MoAl2 in I4/mmm was studied in WC, where its density of electronic states g(E) within roughly 0.2 eV on either side of the Fermi level equals 0.923 states/eV per atom and its ⟨vF⟩ equals 3.031 10⁵ m/s.
PbGe3 in P-4m2, no. 115 was studied in DFT-LDA, where its calculated band gap Eg equals 0.0 eV.
Within r2SCAN meta-GGA, LaTeCl in P4/nmm, no. 129 (-2.4% uniaxial strain parallel to [110]) (remark: without LO-TO splitting) is found to have a maximum zone-center phonon frequency (no LO-TO splitting) of 257 1/cm.
ordered WS1.5Se0.5 in P3m1, no. 156 (biaxially strained by +1% in the (0001) plane) was studied in PBE+D3(BJ), where its lattice constant a equals 3.216 angstrom, its c lattice constant equals 12.26 angstrom, its theoretical density equals 8.211 g/cm^3, its mean nearest-neighbor separation equals 2.436 angstrom, its minimum first-shell coordination distance d_min of S equals 2.412 angstrom and its maximum first-shell bond length around sulfur equals 2.421 angstrom.
Within r2SCAN meta-GGA, AuInSe2 in P3m1, no. 156 is found to have a density of electronic states g(E) within roughly 0.2 eV on either side of the Fermi level of 0.163 states/eV per atom and a ⟨vF⟩ of 3.490 10⁵ m/s.
Cu2InAlO4 in P-3m1, no. 164 (biaxially strained by -1.5% in the (10-10) plane) was studied in HSE06 hybrid DFT, where its calculated minimum direct band gap equals 3.569 eV.
PdNi in P-6m2, no. 187 (biaxially strained by +0.75% in the (10-10) plane) was studied in DFT (PBEsol), where its density of electronic states g(E) within roughly 0.2 eV on either side of the Fermi level equals 1.958 states/eV per atom, its ⟨vF⟩ equals 2.178 10⁵ m/s, its spin polarisation near the Fermi level equals -81.48 %, its maximum spin magnetic moment on a single atom equals 0.853 Bohr magnetons, its strain-induced change in total energy equals 1.312 meV/atom and its direction-averaged in-plane stress σip (positive for tension) equals 2.163 GPa.
Within r2SCAN meta-GGA, Na4SnO3 in Cc, no. 9 is found to have an average electron effective mass of 1.35 m₀.
Within DFT-LDA, Sr2TiSnO6 in P4mm, no. 99 (biaxially strained by +1.5% in the (001) plane) (remark: doubtful) is found to have an average electron effective mass of 2.97 m₀.
Within HSE06@PBE, ordered MgS0.5Se0.5 in P3m1, no. 156 is found to have a calculated minimum direct band gap of 3.576 eV.
LuAuSn in P63mc was studied in DFT (PBEsol), where its formation enthalpy equals -0.8 eV per atom.
AgAlTe2 in P-3m1 (+3% biaxial strain in the (0001) plane, other dimensions held) was studied in PET-OMat-S (machine-learned potential), where its strain-induced change in total energy equals 15.71 meV/atom and its direction-averaged in-plane stress σip (positive for tension) equals 3.085 GPa.